1. AlBrI* → AlI* + Br* on D0₂₃-ZrAl₃(110), Al-terminated: harmonic transition-state theory on r2SCAN+rVV10//rev-vdW-DF2 (remark: the same calculation in rev-vdW-DF2 missed its lab check on barriers) log₁₀ of the forward rate constant k_f (s⁻¹) at 200 °C 9.3, log₁₀ of the forward rate constant k_f (s⁻¹) at 300 °C 9.8, log₁₀ of the forward rate constant k_f (s⁻¹) at 400 °C 10.2, base-10 logarithm of the per-site reverse rate constant in s⁻¹ at 300 °C and unit coverages 10.3
2. α-Al₂O₃, complex of a Si-for-Al substitution and a Cl-for-O substitution (Si_Al–Cl_O), charge +1, spin 1/2, about C1 symmetry, nucleus: Cl with 3 Al at 2.12 to 2.23 Å and 1 Si at 2.38 Å, part of the defect, 2.38 Å from the atom with the most spin: HSE06 hybrid DFT (remark: this charge is never the stable one; the sign means little, as η is near 1) ³⁵Cl quadrupole coupling constant 14.1 MHz, electric field gradient asymmetry parameter 0.94
3. monolayer MoS₂ with 8.6 Cl per nm² added, recoil ejection of MoCl5 from the surface, kick along the outward normal to the group MoCl5 as a whole, which has 1 Mo-S bond to the surface and whose Mo lies 1.66 Å below the highest atom, 1.40 nm² cell at 0 K: r2SCAN+rVV10 on r2SCAN geometries (remark: not checked against measurements) E_removal (neutral MoCl₅ to infinite separation, unrelaxed) 2.41 eV
4. amorphous gallium zinc oxide with an atomic Ga:Zn ratio of 2:1, Ga atom (bonded to 5 O at 1.87 to 1.98 Å), defect-free, quenched sample 7: r2SCAN meta-GGA (remark: such values missed their lab check; a learned potential made the glass) ⁷¹Ga quadrupolar coupling constant C_Q -7.1 MHz, quadrupolar asymmetry parameter η_Q 0.71
5. the reaction BH3* → BH2* + H* on Mo(321) precovered with 6.3 I per nm², 1.11 nm² cell: harmonic transition-state theory on rev-vdW-DF2 (remark: this method missed its lab check on clean surfaces' barriers; any barrier to entering the layer is left out) log10 γ (reaction probability per gas-phase collision with the surface, no blocking by the layer, 300 °C) 0.0
6. unsupported (0001) nanosheet of 6 cation layers taken from the wurtzite polymorph of GaN (P6_3mc), 2×2 cell, with 1 × (NH2⁻ added on the positive face and H⁺ added on the negative face) per 35 Å² cell: PBEsol on r2SCAN+rVV10 geometries (remark: not checked against measurements; unsure, as the film's gap is nearly or fully closed in r2SCAN+rVV10; without spin, though a triplet is lower in r2SCAN+rVV10; it may have no barrier to the lower form; sensitive to the arrangement of H; only metastable) E_vac at the face with positive polarisation charge referenced to E_vac at the face with negative polarisation charge -2.43 eV
7. the aqueous cleavage of the Si-O bond of Si(OSiH3)(OH)2-OSiH3 (a cluster model of SiO2) by water, 4 further explicit waters, in pure water, associative path: ωB97M-V/SMD//B3LYP-D4 (remark: this method missed its lab check) electronic part (gas phase) of the Gibbs activation barrier at 25 °C 10.5 kJ mol⁻¹, continuum solvation contribution to the Gibbs energy of activation at 25 °C -0.6 kJ mol⁻¹, zero-point energy contribution to the Gibbs free energy of activation at 25 °C 8.4 kJ mol⁻¹, thermal enthalpy contribution to the Gibbs free energy of activation at 25 °C -9.2 kJ mol⁻¹, activation entropy term −TΔS‡ at 25 °C 71.9 kJ mol⁻¹
8. uncovered (110) surface of GeO₂ with the rutile structure, ordered monolayer of the sulfonic acid C12H26O3S (R-SO3H → RSO3* + H*, R = dodecyl, H* on a surface anion): rev-vdW-DF2 (remark: not checked against measurements; sensitive to the slab's thickness; a small difference, which magnifies errors; at one density or more, not every molecule is bonded to the surface) reaction energy per additional molecule as coverage goes from 3.74 to 4.20 nm⁻² (negative if favourable) -1.0 eV
9. polar o-HfO₂ co-doped on the cation sublattice with Sr (3.12%) and Ta (6.25%), stress-free, one quasi-random Hf29Ta2SrO64 cell, single domain, axis 1 the long one and 3 along the polarization as counted from fluorite: r2SCAN meta-GGA (remark: not checked against measurements) piezoelectric charge constant d33 -1.6 pm/V, piezoelectric charge constant d31 -4.5 pm/V, piezoelectric charge constant d32 -1.6 pm/V, piezoelectric charge constant d15 -3.1 pm/V, piezoelectric charge constant d24 7.4 pm/V, effective piezoelectric coefficient d33,f of a clamped film along c -3.30 pm/V
10. amorphous In-Zn oxide (In:Zn = 1:5), O atom (bonded to 4 Zn; 3.91 Å from the defect) at an O vacancy with one H 2.3 Å away (charge -1; as H on metal; the missing O was bonded to 1 In and 4 Zn; the metals nearest to the vacant site are Zn at 1.5 Å, Zn at 1.7 Å, Zn at 2.0 Å, Zn at 2.4 Å and In at 2.4 Å): LAK on r2SCAN geometries (remark: such values missed their lab check; a learned potential made the glass; it may ionize in a larger cell; metals trap two of the electrons, and in HSE06 such forms are almost never as stable as charge +1) C_Q(¹⁷O) -1.87 MHz
11. abstraction SiH₂I₂(g) + GeH₃(g) → SiH₂I(g) + GeH₃I(g): PW6B95-D3(BJ)//ωB97X-D3(BJ) reaction enthalpy ΔH_r (298 K) 14.8 kJ mol⁻¹
12. unmodified RuAl (110) surface, ordered monolayer of the phosphonic acid C11H26NO3P (R-PO(OH)2 → RPO3H* + ½ H2, R = 11-aminoundecyl): BEEF-vdW on rev-vdW-DF2 geometries (remark: not checked against measurements; r2SCAN+rVV10's magnetism here may be an artefact; a small difference, which magnifies errors) reaction energy per additional molecule as coverage goes from 3.19 to 3.99 nm⁻² (negative if favourable) -1.6 eV